| Formula | Case | Theory | Remark | Result |
|---|---|---|---|---|
| isolated slab with 8 metal-atom layers built from bulk P42/nmc Hf0.5Zr0.5O2 in the (112) orientation | indexed on a 3.6 × 3.6 × 5.2 Å cell, Hf and Zr in alternate planes, with 1 × (O added as a peroxide) on each face per 37 Å² cell | r2SCAN+rVV10 | not checked against measurements | mean interplanar spacing of cation planes 1 and 2 over both film surfaces, indexed from each surface inwards 1.556 Å; mean interplanar spacing of cation planes 2 and 3 over both film surfaces, indexed from each surface inwards 1.918 Å; mean interplanar spacing of cation planes 3 and 4 over both film surfaces, indexed from each surface inwards 1.867 Å; mean interplanar spacing of cation planes 4 and 5 over both film surfaces, indexed from each surface inwards 1.743 Å |
| isolated slab with 3 metal-atom layers built from bulk P42/nmc HfO2 in the (110) orientation | indexed on a 3.6 × 3.6 × 5.2 Å cell, bare | r2SCAN+rVV10 | not checked against measurements; the film left that phase as it relaxed, and what it became depends on the search | mean interplanar spacing of cation planes 1 and 2 over both film surfaces, indexed from each surface inwards 2.714 Å |